First-principles data

formula  symmetry  theory  elastic constant C44 [GPa]  Poisson's ratio (Hill average)  longitudinal speed of sound in a polycrystal [km/s]  transverse speed of sound in a polycrystal [km/s]  elastic Debye temperature [K]
CoCu  P-6m2, hexagonal  MEAM (force field)  52.06  0.354  5.673  2.695  398.6